Computed values

r²SCAN+D3(BJ) predicts that the (001) surface of TiVGe (titanium vanadium germanide) in #129 (21.0 Å film) has an average DOS within approximately ±0.2 eV of the Fermi level of 0.630 states/eV per atom, a degree of spin polarisation around EF of 22.06 % and a maximum atom-resolved spin moment of 0.884 μ_B.
PBEsol gives the (010) surface of Sc-Ir-Co compound Sc3Ir2Co in #65 (6.7 Å film) (remark: doubtful) a magnetic moment per atom of 0.0 μB/atom.
HSE06 gives a cobalt substitutional on copper in tetragonal spinel GeCu2O4 (1 in 8) (remark: not the ground state) a theoretical largest energy gap near the Fermi level of 2.841 eV, a theoretical energy separation between the highest filled and lowest empty states of 2.841 eV, a M_tot per cell of 10 μ_B and a maximum atom-resolved spin moment of 2.655 μ_B.
PBEsol predicts that the (110) surface of Ti-Ru compound Ti5Ru3 in #123 (4.3 Å film) has a specific surface energy of 2.4 J m⁻².
PET-OMat-S (machine-learned potential) predicts that the (100) surface of YNi2Al2 in I4/mmm (8.1 Å film) has a specific surface energy of 1.4 J m⁻².
r²SCAN gives V4Ru4Ni5 in I4/m a volume per atom of 12 Å^3/atom.
vdW-DF-cx gives a neutral Sn-on-Hf antisite in SnHf2MoS8 in C2/m (24-atom cell) an average DOS within approximately ±0.4 eV of the Fermi level of 0.382 states/eV per atom.
r²SCAN predicts that a neutral platinum monovacancy in Fe-Pt-Ni compound FePtNi2 in #123 (32-atom cell) has a mean radial displacement of the defect's first coordination shell (positive outward) of -0.056 angstrom and a greatest distance moved by any host atom of 0.102 angstrom.
PBEsol predicts that InAl4P4As in #160 has a volume per atom of 22 Å^3/atom.
r²SCAN gives a neutral carbon monovacancy (next to 6 Ti) in Ti3CrC4 (titanium chromium carbide) in #166 (32-atom cell) an average DOS within approximately ±0.4 eV of the Fermi level of 0.364 states/eV per atom, a degree of spin polarisation around EF of 42.58 %, a M_tot per cell of 6.722 μ_B and a maximum atom-resolved spin moment of 1.871 μ_B.
HISS gives the Zr-Ag-Pd-Sn compound Zr2Ag3PdSn2 in #224 an average DOS within approximately ±0.4 eV of the Fermi level of 0.337 states/eV per atom.
HSE06 predicts that a titanium substitutional on molybdenum in MoP2 (molybdenum phosphide) in #36 (1 in 12) (remark: doubtful: it includes the strain energy of another functional's geometry) has a substitution energy E_sub of -0.5 eV.
PBEsol predicts that a neutral titanium-on-hafnium antisite (site 1 of 3) in Hf3Ti5Si8 (hafnium titanium silicide) in #6 (32-atom cell) has an average DOS within approximately ±0.4 eV of the Fermi level of 0.380 states/eV per atom.
HSE06 gives the (311) surface of Ag in #225 (4.9 Å film) an average DOS within approximately ±0.2 eV of the Fermi level of 0.269 states/eV per atom.
PBEsol predicts that a film, in (101) orientation, of Hf-Pt compound HfPt2 (about 13 Å thick ({301} on the underlying tetragonal axes), with Ni for the outermost Pt) has a work function φ of 4.5 eV.
r²SCAN+rVV10 gives an arsenic substitutional on selenium (site 2 of 3) in Mg2CdSe3 (magnesium cadmium selenide) in #9 (1 in 18) a M_tot per cell of 1 μ_B and a maximum atom-resolved spin moment of 0.419 μ_B.
r²SCAN gives the (010) surface of CdSnAsSb in Cc (9.0 Å film) a ⟨dNN⟩ of 2.659 angstrom, a geometric slab thickness excluding atomic radii of 7.556 angstrom and a smallest interatomic separation of 2.524 angstrom.
r²SCAN gives a gold substitutional on platinum in Pt-Cu-Ga compound Pt2CuGa in #123 (6.25% Au) a lattice parameter a of 3.969 angstrom, a cell length c of 3.565 angstrom, a ⟨dNN⟩ (dopant site, 12-fold coordination) of 2.740 angstrom and a per-atom volume change ΔV/V0 of 0.591 %.
r²SCAN gives Ag3Te2 in P-421m a volume per atom of 26 Å^3/atom.
MEAM (force field) gives the (11-20) surface of Co5Cu2 in R-3m (6.2 Å film) a specific surface energy of 1.9 J m⁻².
PBEsol gives Ba2CdH6 in I4/mmm a theoretical largest energy gap near the Fermi level of 1.085 eV and a theoretical energy separation between the highest filled and lowest empty states of 1.085 eV.
rev-vdW-DF2 predicts that L12 Au3Cu has an average DOS within approximately ±0.4 eV of the Fermi level of 0.300 states/eV per atom.
AM05 predicts that the (100) surface of LaFeGe3 (lanthanum iron germanide) in #107 (6.5 Å film) has a magnetic moment per atom of 0.3 μB/atom.
revPBE0 gives a calcium substitutional on barium in BaTiO3 (barium titanium oxide) in #38 (1 in 8) a theoretical largest energy gap near the Fermi level of 4.519 eV and a theoretical energy separation between the highest filled and lowest empty states of 4.519 eV. When undoped BaTiO3 (tetragonal, P4mm) is measured, the band gap is 3.3 eV.
PBEsol predicts that the (100) surface of Sr-Ga compound Sr3Ga4 in #71 (4.3 Å film) has a specific surface energy of 0.7 J m⁻².
PBEsol gives the (110) surface of AcOH in #216 (10.3 Å film) a specific surface energy of 0.7 J m⁻².
HSE12 predicts that the (11-20) surface of V4GaGeC2 in P-6m2 (4.4 Å film) has a theoretical VBM–CBM gap of 0.0 eV.
PBEsol predicts that the (100) surface of AgNbSe3 (silver niobium selenide) in #63 (6.9 Å film) has a specific surface energy of 0.7 J m⁻².
r²SCAN gives Ti4Ni2P3 in Amm2 a lattice parameter a of 3.460 angstrom, a b of 10.77 angstrom and a cell length c of 6.315 angstrom.
r²SCAN+D3(BJ) predicts that Ti4CO in #109 has an average DOS within approximately ±0.4 eV of the Fermi level of 0.479 states/eV per atom.
r²SCAN predicts that a film, in (100) orientation, of Nb-Ni compound NbNi8 (about 11 Å thick ({110} on the underlying cubic axes), with Pd for the outermost Ni) has a magnetic moment per atom of 0.3 μB/atom.
PBEsol gives a gallium substitutional on tantalum in B-Ta2O5 (12.5% Ga) a M_tot per cell of 2 μ_B and a maximum atom-resolved spin moment of 0.640 μ_B.